Simulation summary

r2SCAN+rVV10 gives C6H7BrClN [P-1] a conduction-band density-of-states effective mass of 4.8 mₑ, an effective conduction band density of states (300 K) of 2.7e+20 cm^-3, an energy separation between the two lowest conduction bands of 0.00 eV, a hole effective mass of 3.0 mₑ, a valence band DOS mass of 3.8 mₑ and an effective DOS Nv (T = 300 K) of 1.8e+20 cm^-3. r2SCAN+U gives F6FrNiTl [Imma] a conduction-band density-of-states effective mass of 0.76 mₑ, an effective conduction band density of states (300 K) of 1.7e+19 cm^-3, a CB1–CB2 separation within the CBM spin channel of 1.52 eV, a hole effective mass of 5.6 mₑ, a valence band DOS mass of 13 mₑ and an effective DOS Nv (T = 300 K) of 1.2e+21 cm^-3. DFT-r2SCAN predicts that AgNbO3 [R3c] has a conduction-band density-of-states effective mass of 5.8 mₑ, an effective conduction band density of states (300 K) of 3.5e+20 cm^-3, an energy separation between the two lowest conduction bands of 0.00 eV, a hole effective mass of 2.9 mₑ, a valence band DOS mass of 8.5 mₑ and an effective DOS Nv (T = 300 K) of 6.2e+20 cm^-3. DFT-r2SCAN gives Li3Ag3ZnF8 [R-3m] a conduction-band density-of-states effective mass of 0.71 mₑ, an effective conduction band density of states (300 K) of 1.5e+19 cm^-3, an energy separation between the two lowest conduction bands of 3.40 eV, a hole effective mass of 6.1 mₑ, a valence band DOS mass of 14 mₑ and an effective DOS Nv (T = 300 K) of 1.4e+21 cm^-3. r2SCAN+rVV10 gives SrBiBS4 [C2/m] a conduction-band density-of-states effective mass of 3.2 mₑ, an effective conduction band density of states (300 K) of 1.4e+20 cm^-3, an energy separation between the two lowest conduction bands of 0.05 eV, a hole effective mass of 0.74 mₑ, a valence band DOS mass of 1.0 mₑ and an effective DOS Nv (T = 300 K) of 2.7e+19 cm^-3. r2SCAN+U gives LiVSi2O6 [P21/c] a conduction-band density-of-states effective mass of 19 mₑ, an effective conduction band density of states (300 K) of 2.1e+21 cm^-3, a CB1–CB2 separation within the CBM spin channel of 0.00 eV, a hole effective mass of 20 mₑ, a valence band DOS mass of 18 mₑ and an effective DOS Nv (T = 300 K) of 1.9e+21 cm^-3. r2SCAN+rVV10 gives BrHRb2S [P21/m] a conduction-band density-of-states effective mass of 0.39 mₑ, an effective conduction band density of states (300 K) of 6.1e+18 cm^-3, an energy separation between the two lowest conduction bands of 0.73 eV, a hole effective mass of 6.0 mₑ, a valence band DOS mass of 5.4 mₑ and an effective DOS Nv (T = 300 K) of 3.1e+20 cm^-3. DFT-r2SCAN predicts that CuLuO8W2 [P2/c] has a conduction-band density-of-states effective mass of 4.9 mₑ, an effective conduction band density of states (300 K) of 2.8e+20 cm^-3, an energy separation between the two lowest conduction bands of 0.00 eV, a hole effective mass of 3.1 mₑ, a valence band DOS mass of 3.2 mₑ and an effective DOS Nv (T = 300 K) of 1.4e+20 cm^-3. DFT-r2SCAN predicts that CuGa5Se8 [P-42m] has a conduction-band density-of-states effective mass of 0.16 mₑ, an effective conduction band density of states (300 K) of 1.5e+18 cm^-3, an energy separation between the two lowest conduction bands of 0.60 eV, a hole effective mass of 1.4 mₑ, a valence band DOS mass of 4.2 mₑ and an effective DOS Nv (T = 300 K) of 2.2e+20 cm^-3. r2SCAN+rVV10 predicts that C17H13NO3 [P-1] has a conduction-band density-of-states effective mass of 4.5 mₑ, an effective conduction band density of states (300 K) of 2.4e+20 cm^-3, an energy separation between the two lowest conduction bands of 0.05 eV, a hole effective mass of 9.6 mₑ, a valence band DOS mass of 14 mₑ and an effective DOS Nv (T = 300 K) of 1.3e+21 cm^-3. DFT-r2SCAN predicts that Mg3(BO3)(OH)3 [P63/m] has a conduction-band density-of-states effective mass of 0.79 mₑ, an effective conduction band density of states (300 K) of 1.8e+19 cm^-3, an energy separation between the two lowest conduction bands of 2.69 eV, a hole effective mass of 32 mₑ, a valence band DOS mass of 36 mₑ and an effective DOS Nv (T = 300 K) of 5.5e+21 cm^-3. r2SCAN+rVV10 predicts that C15H16N2O3 [P-1] has a conduction-band density-of-states effective mass of 6.6 mₑ, an effective conduction band density of states (300 K) of 4.3e+20 cm^-3, an energy separation between the two lowest conduction bands of 0.15 eV, a hole effective mass of 5.7 mₑ, a valence band DOS mass of 6.1 mₑ and an effective DOS Nv (T = 300 K) of 3.8e+20 cm^-3. r2SCAN+U gives wurtzite CoO [P63mc] a conduction-band density-of-states effective mass of 0.38 mₑ, an effective conduction band density of states (300 K) of 5.9e+18 cm^-3, a CB1–CB2 separation within the CBM spin channel of 1.20 eV, a hole effective mass of 3.7 mₑ, a valence band DOS mass of 4.7 mₑ and an effective DOS Nv (T = 300 K) of 2.6e+20 cm^-3. DFT-r2SCAN predicts that Cl3La2N [Ibam] has a conduction-band density-of-states effective mass of 2.1 mₑ, an effective conduction band density of states (300 K) of 7.8e+19 cm^-3, an energy separation between the two lowest conduction bands of 0.00 eV, a hole effective mass of 2.3 mₑ, a valence band DOS mass of 2.2 mₑ and an effective DOS Nv (T = 300 K) of 8e+19 cm^-3. r2SCAN+rVV10 gives HoNa2PrSe4 [P2/m] a conduction-band density-of-states effective mass of 0.90 mₑ, an effective conduction band density of states (300 K) of 2.1e+19 cm^-3, an energy separation between the two lowest conduction bands of 0.06 eV, a hole effective mass of 0.97 mₑ, a valence band DOS mass of 1.7 mₑ and an effective DOS Nv (T = 300 K) of 5.7e+19 cm^-3. r2SCAN+rVV10 predicts that Na3ErSb2Te6 [C2/m] has a conduction-band density-of-states effective mass of 1.8 mₑ, an effective conduction band density of states (300 K) of 5.9e+19 cm^-3, an energy separation between the two lowest conduction bands of 0.17 eV, a hole effective mass of 0.39 mₑ, a valence band DOS mass of 0.78 mₑ and an effective DOS Nv (T = 300 K) of 1.7e+19 cm^-3. r2SCAN+rVV10 gives CuF2O6S2 [P-1] a conduction-band density-of-states effective mass of 25 mₑ, an effective conduction band density of states (300 K) of 3.1e+21 cm^-3, a CB1–CB2 separation within the CBM spin channel of 4.03 eV, a hole effective mass of 11 mₑ, a hole eff. mass (in-plane) of 7.2 mₑ and a valence band DOS mass of 13 mₑ. DFT-r2SCAN predicts that BiGaO3 [Pnma] has a conduction-band density-of-states effective mass of 1.7 mₑ, an effective conduction band density of states (300 K) of 5.5e+19 cm^-3, an energy separation between the two lowest conduction bands of 0.02 eV, a hole effective mass of 1.4 mₑ, a valence band DOS mass of 3.5 mₑ and an effective DOS Nv (T = 300 K) of 1.6e+20 cm^-3. r2SCAN+rVV10 predicts that C4H14N16O2 [P-1] has a conduction-band density-of-states effective mass of 18 mₑ, an effective conduction band density of states (300 K) of 1.9e+21 cm^-3, an energy separation between the two lowest conduction bands of 0.22 eV, a hole effective mass of 11 mₑ, a valence band DOS mass of 10 mₑ and an effective DOS Nv (T = 300 K) of 8.2e+20 cm^-3. r2SCAN+rVV10 gives SrPb2SnBr8 [P2/m] a conduction-band density-of-states effective mass of 1.4 mₑ, an effective conduction band density of states (300 K) of 4e+19 cm^-3, an energy separation between the two lowest conduction bands of 0.23 eV, a hole effective mass of 0.92 mₑ, a valence band DOS mass of 1.1 mₑ and an effective DOS Nv (T = 300 K) of 2.8e+19 cm^-3. r2SCAN+rVV10 gives ErRb3S6Y2 [C2/m] a conduction-band density-of-states effective mass of 1.4 mₑ, an effective conduction band density of states (300 K) of 3.9e+19 cm^-3, an energy separation between the two lowest conduction bands of 0.48 eV, a hole effective mass of 0.93 mₑ, a valence band DOS mass of 1.8 mₑ and an effective DOS Nv (T = 300 K) of 6e+19 cm^-3. r2SCAN+U gives CuCo2(AsO4)2 [P-1] a conduction-band density-of-states effective mass of 8.8 mₑ, an effective conduction band density of states (300 K) of 6.6e+20 cm^-3, a CB1–CB2 separation within the CBM spin channel of 2.10 eV, a hole effective mass of 4.4 mₑ, a valence band DOS mass of 4.9 mₑ and an effective DOS Nv (T = 300 K) of 2.8e+20 cm^-3. r2SCAN+rVV10 gives C15H11NO4 [P-1] a conduction-band density-of-states effective mass of 4.1 mₑ, an effective conduction band density of states (300 K) of 2.1e+20 cm^-3, an energy separation between the two lowest conduction bands of 0.18 eV, a hole effective mass of 3.4 mₑ, a valence band DOS mass of 5.5 mₑ and an effective DOS Nv (T = 300 K) of 3.2e+20 cm^-3. DFT-r2SCAN predicts that F10Hg4Sr [I4/m] has a conduction-band density-of-states effective mass of 0.40 mₑ, an effective conduction band density of states (300 K) of 6.3e+18 cm^-3, an energy separation between the two lowest conduction bands of 3.22 eV, a hole effective mass of 14 mₑ, a valence band DOS mass of 22 mₑ and an effective DOS Nv (T = 300 K) of 2.5e+21 cm^-3. DFT-r2SCAN predicts that Ba3Dy4O9 [R32] has a conduction-band density-of-states effective mass of 0.74 mₑ, an effective conduction band density of states (300 K) of 1.6e+19 cm^-3, an energy separation between the two lowest conduction bands of 0.94 eV, a hole effective mass of 3.1 mₑ, a valence band DOS mass of 3.6 mₑ and an effective DOS Nv (T = 300 K) of 1.7e+20 cm^-3. r2SCAN+rVV10 predicts that Br5ITl6 [C2/m] has a conduction-band density-of-states effective mass of 0.65 mₑ, an effective conduction band density of states (300 K) of 1.3e+19 cm^-3, an energy separation between the two lowest conduction bands of 0.82 eV, a hole effective mass of 0.43 mₑ, a valence band DOS mass of 0.99 mₑ and an effective DOS Nv (T = 300 K) of 2.5e+19 cm^-3. DFT-r2SCAN predicts that Bi2CeLi3S6 [C2/m] has a conduction-band density-of-states effective mass of 1.4 mₑ, an effective conduction band density of states (300 K) of 4e+19 cm^-3, a CB1–CB2 separation within the CBM spin channel of 0.12 eV, a separation between Ec↑ and Ec↓ of 0.22 eV, a valence band DOS mass of 24 mₑ and an effective DOS Nv (T = 300 K) of 2.9e+21 cm^-3. r2SCAN+rVV10 predicts that BrCeN [P4/nmm] has a conduction-band density-of-states effective mass of 31 mₑ, an effective conduction band density of states (300 K) of 4.3e+21 cm^-3, an energy separation between the two lowest conduction bands of 0.00 eV, a hole effective mass of 2.0 mₑ, a valence band DOS mass of 8.1 mₑ and an effective DOS Nv (T = 300 K) of 5.8e+20 cm^-3. r2SCAN+U gives Ce2F4S [R-3m] a conduction-band density-of-states effective mass of 23 mₑ, an effective conduction band density of states (300 K) of 2.7e+21 cm^-3, a CB1–CB2 separation within the CBM spin channel of 0.01 eV, a separation between Ec↑ and Ec↓ of 0.73 eV, a valence band DOS mass of 33 mₑ and an effective DOS Nv (T = 300 K) of 4.7e+21 cm^-3. r2SCAN+U gives TaMoO4 [I41md] a conduction-band density-of-states effective mass of 1.3 mₑ, an effective conduction band density of states (300 K) of 3.5e+19 cm^-3, a CB1–CB2 separation within the CBM spin channel of 0.57 eV, a separation between Ec↑ and Ec↓ of 0.23 eV, a hole effective mass of 1.3 mₑ and a valence band DOS mass of 4.3 mₑ. r2SCAN+rVV10 gives Cu2C3N3H5I2 [P-1] a conduction-band density-of-states effective mass of 12 mₑ, an effective conduction band density of states (300 K) of 1e+21 cm^-3, an energy separation between the two lowest conduction bands of 0.06 eV, a hole effective mass of 3.7 mₑ, a valence band DOS mass of 5.8 mₑ and an effective DOS Nv (T = 300 K) of 3.5e+20 cm^-3. DFT-r2SCAN gives CaPbCr2O8 [P-3m1] a conduction-band density-of-states effective mass of 3.3 mₑ, an effective conduction band density of states (300 K) of 1.5e+20 cm^-3, an energy separation between the two lowest conduction bands of 0.00 eV, a hole effective mass of 2.8 mₑ, a valence band DOS mass of 4.2 mₑ and an effective DOS Nv (T = 300 K) of 2.1e+20 cm^-3.